Simulation summary

1. tetragonal zirconium cobalt silicide ZrCo2Si3 (space group I4/mmm): SevenNet-l3i5 (machine-learned potential) volume per atom 14.0 Å³/atom
2. monoclinic LaCdSrBaTe4 (space group P2/m): PET-OMat-S (machine-learned potential) volume per atom 37.0 Å³/atom